## RhZrLa (P4/nmm)
r2SCAN+D4 results
net magnetic moment: 0.00 μB per atom

## HgZn3Se4 (Pmn21)
HSE06 results
net magnetic moment: 0.00 μB per atom

## double perovskite CrFeLa2O6 (P2_1/c)
r2SCAN+U results
net magnetic moment: 0.20 μB per atom

## Sc2NiS (R-3m)
r2SCAN results
net magnetic moment: 0.00 μB per atom